crystal & space group & method & remark & mixing enthalpy with respect to P63/mmc SrMnO$_3$ and P63/mmc BaMnO$_3$ [meV/atom] \\
\hline
BaSr$_3$Mn$_4$O$_{12}$ & P-6m2 & SevenNet-l3i5 (machine-learned potential) & not the ground state; doubtful: the cell and its end members may not have kept one structure & 7.915 \\